Calculated properties

PBEsol run on (0 1 0) TiNbSi4 surface in Amm2, no. 38, thickness t = 7.1 Å finished: density of electronic states g(E) within roughly 0.2 eV on either side of the Fermi level = 0.475 states/eV per atom
PET-OMat-S (machine-learned potential) run on PdNi3 in Pmmn (remark: without LO-TO splitting) finished: highest optical phonon frequency at Γ = 259 cm^-1
PBEsol run on Cu finished: density of electronic states g(E) within roughly 0.2 eV on either side of the Fermi level = 0.299 states/eV per atom, avg. Fermi velocity vF = 10.85 10⁵ m/s
r2SCAN run on (1 1 0) CuPN2 surface in I-42d, no. 122, thickness t = 4.6 Å finished: electron affinity = 3.98 eV
r²SCAN+rVV10 run on (0 1 0) ordered NiGe0.5Si0.5 surface in Pmc2_1, no. 26, thickness t = 11.3 Å finished: density of electronic states g(E) within roughly 0.2 eV on either side of the Fermi level = 0.463 states/eV per atom
HSE03 run on C, F_C center in a sheet, biaxially strained in plane by +3.2%, doped at 1 in 32 finished: calculated energy gap between occupied and unoccupied states = 0.759 eV, total spin magnetic moment of the cell = 1 μB, maximum site-projected spin moment = 0.158 μB
PBE run on ordered Sn0.25Ge0.125Si0.625 in R3m, no. 160, V_Si× center (next to 4 Sn), 32 atoms/cell finished: density of electronic states g(E) within roughly 0.4 eV on either side of the Fermi level = 0.187 states/eV per atom
PBE run on (1 0 0) YSc4N5 surface in C2/m, no. 12, thickness t = 14.1 Å finished: electron affinity = 3.50 eV
PBEsol run on CrF2 in P21/c, (010) surface, 9.3 Å film finished: net magnetization = 1.33 μB per atom
PBE run on ordered Si0.5Ge0.5 in I-4m2, no. 119, Ga_Si center (next to 2 Ge and 2 Si), 1/15 substitution finished: calculated largest gap near EF = 0.421 eV, calculated energy gap between occupied and unoccupied states = 0.000 eV; vs observed: Si0.5Ge0.5 (alloy, amorphous): optical gap 1.45 eV (film, hydrogenated a-Si,Ge:H, about 50 at.% Ge, glow discharge, Tauc plot)
PBE+D3(BJ) run on Zn2AsBr in R3m, no. 160, sheet, 1L finished: mean nearest-neighbour distance = 2.446 Å, z_max − z_min of the atomic positions = 3.604 Å, lattice parameter along the a axis = 4.117 Å
LDA run on (1 0 0) Pd2Ni5 surface in C2/m, no. 12, thickness t = 12.0 Å finished: density of electronic states g(E) within roughly 0.2 eV on either side of the Fermi level = 1.715 states/eV per atom, degree of spin polarisation around EF = -82.60 %, maximum site-projected spin moment = 0.848 μB
r2SCAN run on MnVO3 in R3c, no. 161 (remark: doubtful: two programs disagree under PBEsol) finished: lattice parameter c = 13.69 Å, average distance between V and its 6 nearest neighbours = 1.997 Å
optB88-vdW run on (0 0 1) ZnSb2 surface in Pa-3, no. 205, thickness t = 13.1 Å (remark: doubtful: it includes the strain energy of another functional's geometry) finished: surface energy per unit area = 0.39 J/m2
r2SCAN run on BeCd4Se2Te3 in Cm, (010) surface, 4.3 Å film finished: electron affinity = 3.33 eV
optB86b-vdW run on BiSbSe2Te in R3m, no. 160, sheet, 1L (remark: doubtful: it includes the strain energy of another functional's geometry) finished: ΔEf = -0.17 eV per atom
PBEsol run on Pd3P in Pnma, (010) surface, 11.1 Å film finished: mean nearest-neighbour distance = 2.305 Å, slab thickness d between the centres of the outermost atoms = 9.879 Å, minimum nearest-neighbour distance = 2.279 Å
r2SCAN run on (1 0 0) LiSbTe2 surface in P-42_1m, no. 113, thickness t = 11.0 Å finished: ionization energy = 4.97 eV
PBEsol run on ZrTi2N3 in I4/mmm, (110) surface, 6.5 Å film finished: surface energy per unit area = 1.41 J/m2
PET-MAD-S 1.6 (machine-learned potential) run on LaPtIn in P-62m, (10-10) surface, 6.7 Å film finished: surface energy per unit area = 1.18 J/m2
PBEsol run on InAl2P3 in P3m1, neutral P vacancy (next to 3 Al and 1 In), under -2.4% of biaxial strain in the (0001) plane ({111} on the underlying cubic axes), 24-atom cell (remark: doubtful) finished: total spin magnetic moment of the cell = 0.119 μB, maximum site-projected spin moment = 0.007 μB
PBE+D3(BJ) run on WMoS2Te2 in Pmn2_1, no. 31, Te_W× center, 24 atoms/cell finished: mean radial shift ⟨Δr⟩ of the defect's first neighbours (negative if inward) = 0.189 Å, maximum atomic displacement in the host lattice = 0.594 Å
PBEsol run on HfNb2CN2 in P-3m1, no. 164, O_C center, 1/4 substitution finished: density of electronic states g(E) within roughly 0.4 eV on either side of the Fermi level = 0.299 states/eV per atom
PBE+D3(BJ) run on W2MoS3Se3 in Cm, no. 8, sheet, 1L finished: ΔEf = -0.67 eV per atom